Computed values

Y2AlN3 (space group P63mc, #186); SevenNet-0 (machine-learned potential); shear modulus (Hill average) 34.74 GPa; Young's modulus (Hill average) 95.46 GPa; elastic constant C11 174.7 GPa; elastic constant C12 105.8 GPa; elastic constant C13 106.4 GPa; elastic constant C33 152.2 GPa
InGaAsSb (space group Pm), -3% biaxial strain in the (010) plane; PET-MAD-S 1.6 (machine-learned potential); energy relative to the unstrained cell 17.58 meV/atom; mean in-plane stress, positive in tension -3.365 GPa
Cu2ScGaO4 (space group P-3m1); B3PW91; theoretical smallest direct gap 3.675 eV
TiTaSi4 (space group P21/m), P21/m order with 67% unlike pairs; GGA-PBE; density of states within about 0.4 eV of the Fermi level 0.401 states/eV per atom